Calculated properties

Q: What does optB88-vdW//rev-vdW-DF2 give for the reaction dmap* → CH3N(CH3)CH2C(CH3)O* + H* on Si-terminated NiSi2(111) (dmap: 1-dimethylamino-2-propoxide) (remark: not checked against measurements)?
A: The energy of reaction with all species adsorbed separately is 0.57 eV.

Task: estimate the r2SCAN meta-GGA result for the (42-63) twin boundary in WC-type MoP (remark: not checked against measurements).
Answer: ideal work of separation 2.89 J/m^2

Task: estimate the PW6B95-D3(BJ)//ωB97X-D3(BJ) result for the exchange reaction SiH(CH$_3$)$_3$(g) + SiH$_2$Cl$_2$(g) → SiHCl(CH$_3$)$_2$(g) + SiH$_2$ClCH$_3$(g) (remark: not checked against measurements).
Answer: enthalpy of activation at 298 K (singlet pathway, from separated reactants) 210.0 kJ/mol

Task: estimate the rev-vdW-DF2 result for the band of the wag of GeH2 bonded to Ge (one mode per cell) at the reacting site after the step Ge2H6(g) → Ge2H5* + H* (at neighbouring atoms of two dimers in one row (bare Si and bare Si)) on silicon (001) (clean, 2x1 reconstruction) (2.4 nm² cell) (remark: not checked against measurements; the product may have lower forms).
Answer: absolute IR intensity A per cell (E-field perpendicular to the surface) 22 km/mol

Q: What does harmonic transition-state theory on optB88-vdW//rev-vdW-DF2 give for the reaction AlH3(N(CH3)3)* → AlH2(N(CH3)3)* + H* on Mo(110) precovered with 5.3 Br per nm² (1.12 nm² cell) (remark: the same calculation in rev-vdW-DF2 missed its lab check on clean surfaces' barriers; the layer rearranges into a higher form than its reference, and a lower one may exist; may be too fast, as any rise to the separated fragments isn't counted)?
A: The log10 γ (reaction probability per gas-phase collision with the surface, no blocking by the layer, 300 °C) is 0.0.

Task: estimate the PBEsol + defect scattering theory result for substitutional B in cubic Cu (Fm-3m).
Answer: specific residual resistivity (dilute limit) 2.52 μΩ cm per at.%

Task: estimate the HSE06-D3//r²SCAN+rVV10 result for acetone adsorbed on α-quartz SiO2(0001) with 9.7 geminal silanols per nm² (coverage 0.70 per nm², intact) (remark: the same calculation in r2SCAN+rVV10 missed its lab check).
Answer: energy of adsorption, negative when adsorption is favorable -0.56 eV

Task: estimate the PBE0-D3(BJ)//ωB97X-D3(BJ) result for the gas-phase DEA channel MoCl$_2$(OH) + e⁻ → MoCl$_2$⁻ + OH (remark: not checked against measurements).
Answer: 0 K thermochemical threshold energy 1.80 eV

Task: estimate the RPBE//rev-vdW-DF2 result for CH$_3$OH* → CH$_2$OH* + H* on Ir(111) precovered with 13.6 F/nm² (1.03 nm² cell) (remark: not checked against measurements).
Answer: energy of reaction with all species adsorbed separately 0.39 eV

Q: What does PBEsol on HSE06 geometries give for an Al–N defect pair (Al$_{Hf}$–N$_{O}$) in monoclinic HfO$_2$ (P2$_1$/c) (charge -1, spin 1/2, on the O site with 3 Hf at a mean 2.08 Å, about C1 symmetry, nucleus: O with 3 Hf at 2.03 to 2.14 Å, 2.95 Å from the atom with the most spin) (remark: this charge is never the stable one)?
A: The isotropic hyperfine parameter a for ¹⁷O is -4.13 MHz, the axial component of the ¹⁷O hyperfine tensor, (A∥ − A$_{iso}$)/2 is -4.58 MHz, the C$_Q$(¹⁷O) is -0.58 MHz and the local spin population from Voronoi analysis is 0.030 electrons.

Task: estimate the ωB97M-V//r²SCAN+rVV10 result for CO on the bare (0001) facet of hexagonal La$_2$O$_3$ (coverage 0.83 per nm², intact).
Answer: energy of adsorption, negative when adsorption is favorable -0.27 eV

Task: estimate the HSE06 ΔSCF on r²SCAN geometries result for an O atom (of a hydroxyl; neighbours Ga at 1.93 Å (which has 5 O), In at 2.33 Å (4 O); H at 0.975 Å; 0.98 Å from the defect) at interstitial H (charge -1; as a hydroxyl; nearest metals Ga at 2.5 Å, Ga at 2.6 Å, Zn at 2.6 Å, In at 2.8 Å and Ga at 2.8 Å) in amorphous In-Ga-Zn-O (In:Ga:Zn = 1:2:1) (remark: a learned potential made the glass; it may ionize in a larger cell; metals trap two of the electrons, and in HSE06 such forms are almost never as stable as charge +1; without the cell's charged background, about 0.2 eV higher per unit of positive charge).
Answer: core-electron binding energy shift ΔCEBE of O 1s from the O mean in the defect-free film -0.14 eV

Q: What does r²SCAN+rVV10 give for polar orthorhombic (Pca21) ZrO2 with La on 6.25% of the cation sites and compensating vacancies on 1.56% of the O sites ((111) film at +2% biaxial strain, one quasi-random Zr30La2O63 cell)?
A: The effective coordination number (ECN) of La is 6.6, the average length of bonds to La is 2.412 Å, the effective coordination number (ECN) of Zr is 6.5, the average length of bonds to Zr is 2.151 Å, the effective coordination number (ECN) of O is 3.3 and the average length of bonds to O is 2.157 Å.

Task: estimate the r2SCAN meta-GGA result for a P–Ga defect pair (P$_{N}$–Ga$_{i}$) in wurtzite GaN (charge +3) (remark: such values missed their lab check, which had only other elements).
Answer: Ga 2p binding energy shift relative to defect-free bulk in the initial-state approximation (single atom 1.2 Å from the defect centre) 3.04 eV, ΔE$_B$(Ga 2p) relative to the perfect crystal (initial state, mean of 2 atoms 2.0 Å from the defect centre) 2.08 eV, Ga 2p binding energy shift relative to defect-free bulk in the initial-state approximation (single atom 2.7 Å from the defect centre) 1.93 eV, initial-state Ga 2p ΔBE referenced to the defect-free host (1 atom, distance to defect center 3.0 Å, algebraic minimum over 2 nonequivalent sites at that distance) 1.22 eV, initial-state Ga 2p core-level shift (CLS, binding-energy scale) from pristine bulk for one atom in the shell 3.0 Å from the defect center, higher in value of the shell's 2 site classes 1.83 eV and Ga 2p binding energy shift relative to defect-free bulk in the initial-state approximation (single atom 3.3 Å from the defect centre) 1.20 eV

Task: estimate the PBE0-D3(BJ) on r²SCAN+rVV10 geometries result for the reaction Si-N + NH3 → Si-NH2 + H-N of one molecule with one Si-N bond in amorphous Si$_2$N$_2$O network (at one 1.75 Å bond picked as typical, with the attacked Si bonded to 4 N, and the leaving N to 3 Si at angles of 90° and 151° to the bond) (remark: a learned potential made the glass; the highest of 2 saddles; leaves out any barrier to the bond's final parting).
Answer: theoretical HOMO–LUMO gap of the transition-state cell at Γ 5.06 eV

Q: What does r2SCAN meta-GGA give for P substituting for W at the coincidence interface of tetragonal WSi2(110) with Si-terminated 3C-SiC(111) (substituting on the most compressed W site, one solute atom per 0.71 nm², matched at 4:9 surface cells, rotated by 0.2°, SiC strained by -1.7% and -2.5%) (remark: not checked against measurements; an idealized interface, with no sites tried inside the SiC)?
A: The E$_{seg}$ vs. substitutional solute in bulk WSi$_2$ (E$_{seg}$ < 0: segregation favored) is -2.52 eV.

Q: What does r²SCAN+rVV10 give for Pca2_1 ZrO$_2$:Mo with 12.5% Mo and 6.25% charge-compensating vacancies, both on the cation sublattice (stress-free, one quasi-random Zr26Mo4O64 cell) (remark: not checked against measurements; uncertain, as one strain is very soft)?
A: The bulk modulus K (VRH) is 151 GPa and the polycrystalline shear modulus in the Hill approximation is 69 GPa.

Task: estimate the r²SCAN+rVV10 result for an Al atom (bonded to 3 C) of gaseous triethylaluminium (AlEt3) (isolated molecule).
Answer: Al–C bond length 1.96 Å

Q: What does r²SCAN+rVV10 give for a substrate-free Hf$_{0.5}$Zr$_{0.5}$O$_2$ film 8 cation layers thick, cut parallel to the (100) plane of the tetragonal P42/nmc crystal (indexed on a 3.6 × 3.6 × 5.2 Å cell, Hf and Zr in alternate planes, with 5 H2O taken up on each face per 37 Å² cell) (remark: this method missed its lab check)?
A: The surface energy γ (mean of both faces, relative to the crystal and free H2O at 0 K) is -0.80 J/m^2.

Task: estimate the HSE06 on r²SCAN geometries result for Cd-substituted InAs (F-43m, In-site dopant fraction 6.25%, dopant concentration 1.1×10²¹ cm⁻³) (periodic array of neutral dopants, at the undoped r2SCAN+rVV10 lattice, no spin-orbit coupling) (remark: not checked against measurements).
Answer: VBM position above E$_F$ in the charged, jellium-compensated undoped cell with the same hole count 0.299 eV

Q: What does r²SCAN on r²SCAN+rVV10 geometries give for an N atom (in C6H18HfN3; bonded to 2 C and Hf; N-C 1.45 Å, N-Hf 2.02 Å) of the adsorbed product of the step N-H* + Hf(NMe2)4 → N-Hf(NMe2)3* + HNMe2 on amorphous Si$_3$N$_4$ surface with 4.3 NH$_2$ and 4.3 NH groups per nm² (coverage 0.86 per nm²) (remark: one small patch, and a learned potential made the glass; the surface is metastable, as it has a lower form; the product may have lower forms)?
A: The ground-state Bader charge of N is -1.28 e, the Bader charge of N with the core hole (hole charge included) is -1.19 e and the Bader electrons gained by the adsorbate upon core-hole creation (overestimates the charge transfer) is 0.17.

Q: What does r²SCAN+rVV10 give for a SrTiO$_3$–LaAlO$_3$ perovskite superlattice with (111) orientation (1 and 1 cation planes in turn, stress-free, space group I-4) (remark: not checked against measurements; its symmetry isn't settled)?
A: The O character of the VBM is 0.97, the Ti contribution to the conduction band minimum is 0.84, the O contribution to the conduction band minimum is 0.08 and the La contribution to the conduction band minimum is 0.07.

Task: estimate the r2SCAN meta-GGA result for antisite As on the Ga sublattice (As$_{Ga}$) in ZB GaAs (in its lowest form at each charge).
Answer: diagonal component of the isotropic elastic dipole tensor, P$_{11}$ = P$_{22}$ = P$_{33}$ (charge state +2, E$_F$ at VBM, positive for lattice expansion) 3.5 eV

Task: estimate the r²SCAN ΔSCF on r²SCAN+rVV10 geometries result for a surface Mg atom (bonded to 5 O, and to N of the adsorbate; level with the adsorbate-free surface's top heavy atom) beside intact adsorbed trisilylamine on clean MgO(100) (coverage 0.71 per nm²) (remark: its lab check passed, but had no case like this; at best metastable, as a reacted form is lower).
Answer: E$_B$(Mg 2p3/2) − E$_B$(substrate Mg 2p3/2) 0.62 eV, Mg 2p3/2 BE shift from the substrate line (initial-state part only) 0.53 eV and final-state (screening) contribution to the Mg 2p3/2 binding energy shift from the substrate line 0.09 eV